{"formula": "OsSi", "sg": "Pm-3m", "xc": "PET-OMat-S (machine-learned potential)", "remark": "without LO-TO splitting", "highest-frequency Γ mode without LO–TO splitting [cm^-1]": 222}
{"formula": "tetragonal LiCuNiTi", "sg": "No. 99", "xc": "DFT (PBE)", "ΔH_f [eV atom⁻¹]": -0.12}